Calculated properties

Task: estimate the DFT-r2SCAN result for a neutral S-on-Sn antisite (next to 3 S and 3 Se) in Sn2Ge2S3Se5 (space group P3m1) (36-atom cell).
Answer: calculated gap between filled and empty levels 0.000 eV

Task: estimate the HISS result for Co-site Ga in B₂CoO₄ (space group C2/c) (25% Ga) (remark: not the ground state).
Answer: calculated gap between filled and empty levels 2.923 eV, net spin moment of the cell 8 μB and largest spin moment on one atom 2.618 μB

Task: estimate the mBEEF result for In-site Ge (site 2 of 2) in Al₂As₅BIn₂ (space group R3m) (1 in 8).
Answer: calculated gap between filled and empty levels 0.000 eV

Task: estimate the DFT-HSE06 result for Al-site Er (site 2 of 4) in Al₆AsN₅ (space group R3) (1 in 12).
Answer: calculated gap between filled and empty levels 2.752 eV, net spin moment of the cell 3 μB and largest spin moment on one atom 2.965 μB

Q: What does DFT-HSE06 give for O-site N in Br₅Cs₂MoO (space group I4mm) (1 in 4)?
A: The calculated gap between filled and empty levels is 1.633 eV, the net spin moment of the cell is 3 μB and the largest spin moment on one atom is 0.480 μB.

Q: What does DFT-HSE06 give for the neutral In vacancy (site 2 of 4) in AsGa₃In₄P₆ (space group Cm) (42-atom cell)?
A: The calculated gap between filled and empty levels is 0.000 eV.

Task: estimate the HLE16 result for a neutral Sb-on-S antisite (next to 1 Cu and 1 S) in Ba₃Cu₂Rb₂S₁₀Sb₂ (space group C2/m) (38-atom cell).
Answer: calculated gap between filled and empty levels 0.621 eV

Task: estimate the DFT-HSE06 result for the neutral Sb vacancy in Al₃As₂GaSb₂ (space group P4̄m2) (32-atom cell) (remark: doubtful: a missing or small moment may come from starting with too little spin, or none).
Answer: calculated gap between filled and empty levels 0.000 eV, net spin moment of the cell 0.000 μB and largest spin moment on one atom 0.000 μB

Task: estimate the HSE06+D3(BJ) result for the neutral Se vacancy (site 2 of 2) in HfS₆Se₂Sn₃ (space group Pm) (24-atom cell).
Answer: calculated gap between filled and empty levels 0.000 eV

Task: estimate the DFT-HSE06 result for NbO₄V (space group C2/c).
Answer: calculated gap between filled and empty levels 1.772 eV and largest spin moment on one atom 1.597 μB

Q: What does DFT-HSE06 give for a neutral Br vacancy in Cs2BrClF2 (space group I4mm) (30-atom cell)?
A: The calculated gap between filled and empty levels is 2.796 eV, the net spin moment of the cell is 1 μB and the largest spin moment on one atom is 0.532 μB.

Task: estimate the revPBE0 result for Sc-site Te in 3R-CuO₂Sc (1 in 7).
Answer: calculated gap between filled and empty levels 2.048 eV, net spin moment of the cell 1 μB and largest spin moment on one atom 0.494 μB

Task: estimate the DFT-HSE06 result for Sn-site In (site 1 of 3) in Ge₁₃Sn₃ (space group Cm) (1 in 6).
Answer: calculated gap between filled and empty levels 0.000 eV

Task: estimate the DFT-PBEsol result for a neutral N vacancy (next to 3 Al and 1 In) in ScInAl2N4 (space group P3m1) (32-atom cell).
Answer: calculated gap between filled and empty levels 0.000 eV

Q: What does DFT-r2SCAN give for S substituting for As (site 1 of 4) in Ga2Al2B3As7 (space group I-4m2) (14.3% S)?
A: The calculated gap between filled and empty levels is 0.000 eV.

Q: What does TASK give for Pt-site Bi (site 1 of 3) in PtS (space group P4₂/m) (12.5% Bi)?
A: The calculated gap between filled and empty levels is 0.000 eV.